First-principles data

1. an NbOI2-type monolayer of NbOI2, at +4% biaxial strain, relaxed from a polar start: GGA-PBEsol (remark: the same calculation in r2SCAN+rVV10 missed its lab check) polar displacement of the metals along the metal-oxygen chain axis 0.210 Å